First-principles data

At the r²SCAN+U level, SrNi(CO3)2 (R-3) shows an elastic constant C15 of -15.9 GPa. According to r2SCAN, NbPtCu (P-6m2) has a R(450 nm) of 64 %, a R(550 nm) of 49 %, a R(633 nm) of 52 % and a R(650 nm) of 54 %. According to r²SCAN + spin-orbit coupling, Li7(NH)3(NH2) (Pna2_1) has a hole-band spin splitting of 0.00 meV and a SOC-induced conduction-band spin splitting of 0.00 meV. According to r2SCAN, Y2AlB2 (Cmmm) (remark: metallic, and in good metals electrons carry most of the heat) has a ratio of bulk to shear moduli (K/G) of 1.28, a speed of sound (longitudinal) of 6.69 km/s, a shear wave velocity of 4.13 km/s, a mean acoustic wave velocity of 4.56 km/s, a T_D of 533 K and a minimum lattice thermal conductivity κ_min of 1.3 W/m·K. At the r²SCAN+rVV10 level, K3Y3SnS8 (R-3m) shows a number of 3p electrons per sulfur atom in filled states of 4.9 and a mean energy of the filled sulfur 3p states measured from the valence band edge of -1.45 eV. At the r2SCAN level, spinel Yb2MgS4 shows a Bader volume averaged over Yb sites of 14.3 Å³, a Bader volume averaged over Mg sites of 6.7 Å³ and a Bader volume averaged over S sites of 32.9 Å³. At the r2SCAN level, Ag5AuZn2 (Pbam) shows an interband contribution to ε_2 at 0.5 eV of 123, an interband contribution to ε_2 at 0.75 eV of 40, an interband contribution to ε_2 at 1 eV of 17, an interband contribution to ε_2 at 1.25 eV of 8.5, an interband contribution to ε_2 at 1.5 eV of 5.0 and an interband contribution to ε_2 at 2 eV of 3.6. At the r2SCAN level, Sc3RhIn3Ge2 (P-62m) shows an elastic constant C11 of 166 GPa, an elastic constant C12 of 64.9 GPa, an elastic constant C13 of 66.2 GPa, an elastic constant C33 of 154 GPa and an elastic constant C44 of 69.1 GPa. According to HSE06, NaNpF4 (I4_1/amd) has a calculated E_g^dir of 3.50 eV. At the r2SCAN level, ordered Ti2Ga0.5Al2.5 (P4/m) shows a Re ε_r at 633 nm wavelength of 0.42 and an ε″(633 nm) of 19. According to r2SCAN, La3Al9Ge2 (Immm) has a Re ε_r at 633 nm wavelength of -9.6 and an ε″(633 nm) of 27. At the HSE06 level, LaNiAsO (P4/nmm) shows a calculated E_gap of 0.0 eV. In experiments on LaNiAsO (P4/nmm), the band gap is 0 eV (ZrCuSiAs type, a metal, no gap). According to r²SCAN+rVV10, C12H24Cl2CuMn2N4O8 (P-1) has a minimum N–H interatomic distance of 1.02 Å, a minimum H–C interatomic distance of 1.09 Å, a minimum C–O interatomic distance of 1.26 Å, a minimum N–Cu interatomic distance of 2.01 Å, a minimum Mn–O interatomic distance of 2.09 Å and a minimum Mn–Cl interatomic distance of 2.36 Å. According to r²SCAN+U, CuV2(P2O7)2 (P2_1/c) has a formation enthalpy of -2.4 eV/atom. According to r²SCAN+U, NiAmAtO6 (P312) has an unsigned on-site spin magnetic moment (Ni, w/ SOC) of 1.62 Bohr magnetons, an unsigned on-site spin magnetic moment (Am, w/ SOC) of 4.11 Bohr magnetons and a net spin magnetic moment including spin–orbit interaction of 5.86 μB per formula unit. According to r2SCAN, ScNiIrZn (Pmmm) has an interband contribution to ε_2 at 0.5 eV of 15, an interband contribution to ε_2 at 0.75 eV of 30, an interband contribution to ε_2 at 1 eV of 46, an interband contribution to ε_2 at 1.25 eV of 55, an interband contribution to ε_2 at 1.5 eV of 46 and an interband contribution to ε_2 at 2 eV of 31.